First-principles data

Calculations on lanthanum lutetium aluminum oxide (La2LuAlO6) [Pm, monoclinic] with DFT (r2SCAN) (remark: doubtful: it includes the strain energy of another functional's geometry) yield a formation energy of -3.54 eV/atom.
Calculations on hafnium tungsten silicide (HfWSi4) [F222, orthorhombic] with PET-MAD-S 1.6 (machine-learned potential) yield a formation energy of -0.30 eV/atom.
Calculations on In4GaAlAs6 [P3m1] with DFT (r2SCAN) yield a formation energy of -0.41 eV/atom.
With RPBE, we obtain for PtPdBr8 [Imm2] a formation energy of -0.34 eV/atom.
With RPBE, we obtain for ReNiSb [F-43m] a formation energy of 0.79 eV/atom.
Calculations on TiSiN2O [Cc, monoclinic] with DFT-LDA yield a formation energy of -1.99 eV/atom.
With MACE-MPA-0 (machine-learned potential), we obtain for Pb5C4Ge [R3m] a formation energy of 1.23 eV/atom.
Calculations on barium scandium tantalum oxide (Ba2ScTaO6) [P4/mmm, tetragonal] with DFT (PBE) yield a formation energy of -3.13 eV/atom.
With MACE-MPA-0 (machine-learned potential), we obtain for bismuth gallium indium selenide (Bi2GaInSe6) [P-6m2, hexagonal] a formation energy of -0.37 eV/atom.
In the lab, BN (P63mc) shows a formation enthalpy of -262 kJ/mol (w-BN (wurtzitic), 298 K, derived from measured w-BN to h-BN transformation enthalpy, differential scanning calorimetry). With MS2, we obtain for w-BN [P63mc] (remark: doubtful: it includes the strain energy of another functional's geometry) a formation energy of -1.27 eV/atom.
With DFT (PBE), we obtain for niobium nickel silicide (NbNiSi) [F-43m, cubic] a formation energy of -0.38 eV/atom.
Calculations on CaCu5-type LaCo5 [P6/mmm, hexagonal] with DFT (PBE) yield a formation energy of -0.01 eV/atom.
Calculations on indium hafnium niobium silicide (In2HfNbSi2) [P-3m1, trigonal] with SevenNet-0 (machine-learned potential) yield a formation energy of 0.10 eV/atom.
With DFT-LDA, we obtain for lanthanum lutetium aluminum oxide (LaLuAl2O6) [I-42m, tetragonal] a formation energy of -3.63 eV/atom.
Calculations on lutetium bismuth aluminum oxide (LuBiAl2O6) [Fm-3m, cubic] with DFT (PBE) yield a formation energy of -2.52 eV/atom.
Calculations on RbAlH4 [I-4m2] with DFT (PBEsol) yield a formation energy of -0.15 eV/atom.
With DFT (r2SCAN), we obtain for palladium mercury phosphide (PdHgP4) [Pc, monoclinic] (remark: doubtful: it includes the strain energy of another functional's geometry) a formation energy of -0.06 eV/atom.
Calculations on intermetallic TiMnSn [P321, trigonal] with DFT (PBE) yield a formation energy of -0.09 eV/atom.
With DFT (PBE), we obtain for Ca4CBr4 [I4/mmm, tetragonal] (remark: doubtful: it includes the strain energy of another functional's geometry) a formation energy of -1.32 eV/atom.
With revTPSS, we obtain for titanium molybdenum vanadium silicide (Ti2MoVSi4) [Pmmm, orthorhombic] a formation energy of -0.50 eV/atom.
Experimentally, SiC (P63mc) has a formation enthalpy of -65.2 kJ/mol (6H, 298 K). Calculations on 6H-SiC with DFT (PBEsol) yield a formation energy of -0.27 eV/atom.
Calculations on NbSSe [R3m] with PBE+D3(BJ) yield a formation energy of -1.02 eV/atom.
Calculations on a two-dimensional structure of BiSbTe3 with DFT-LDA (remark: doubtful: it includes the strain energy of another functional's geometry) yield a formation energy of -0.07 eV/atom.
Calculations on BeMnPCl [Cm, monoclinic] with DFT-LDA (remark: doubtful: it includes the strain energy of another functional's geometry) yield a formation energy of -0.26 eV/atom.
With DFT (r2SCAN), we obtain for tin cadmium telluride (SnCd2Te3) [I4/mmm, tetragonal] (remark: doubtful: it includes the strain energy of another functional's geometry) a formation energy of -0.35 eV/atom.
With WC, we obtain for Ge3N2O3 [Cmc21, orthorhombic] a formation energy of -0.91 eV/atom.
Calculations on niobium titanium nitride (Nb4TiN5) [I4/mmm, tetragonal] with DFT (PBE) yield a formation energy of -1.13 eV/atom.
Calculations on Mn3Fe2Ni5 [P4/mmm] with DFT-LDA (remark: doubtful: it includes the strain energy of another functional's geometry) yield a formation energy of 0.24 eV/atom.
With r2SCAN+rVV10, we obtain for barium titanium zirconium oxide (Ba2TiZrO6) [P4/mmm, tetragonal] (remark: doubtful: it includes the strain energy of another functional's geometry) a formation energy of -3.61 eV/atom.
With MACE-MPA-0 (machine-learned potential), we obtain for intermetallic NbMo2 [P-3m1, trigonal] a formation energy of 0.30 eV/atom.
Calculations on Ba2SrSn3O9 [P4/mmm] with SevenNet-0 (machine-learned potential) yield a formation energy of -2.22 eV/atom.
Calculations on double perovskite ScPb2SbO6 with MACE-MPA-0 (machine-learned potential) yield a formation energy of -2.01 eV/atom.